InLi5O4 (space group P2/m) | SevenNet-l3i5 (machine-learned potential) | K0: 93 GPa
PtTi2W (space group Fm-3m) | GGA-PBEsol | K0: 218 GPa
LuYZr (space group P3m1) | SevenNet-l3i5 (machine-learned potential) | K0: 67 GPa
InLuN2 (space group I4_1/amd) | GGA-PBEsol | K0: 180 GPa
AgBiOTe (space group P4/nmm) | SevenNet-l3i5 (machine-learned potential) | K0: 67 GPa
Cs2NaInI4 (space group P2/m) | PET-OMat-S+D3(BJ) (machine-learned potential) | K0: 13 GPa
Pb3P4 (space group P-43m) | PET-OMAD-S (machine-learned potential) | K0: 20 GPa
Cd4Po2SSe (space group I-4) | GGA-PBEsol | K0: 45 GPa
Sc3AuGa3Si2 (space group P-62m) | GGA-PBEsol | K0: 102 GPa
As4Au4CaSr3 (space group C2/m) | SevenNet-l3i5 (machine-learned potential) | K0: 53 GPa
CaSb2TiO6 (space group R3) | GGA-PBEsol | K0: 49 GPa
Cd5S2Se2Te2Zn (space group Cm) | Stillinger-Weber (force field) | K0: 55 GPa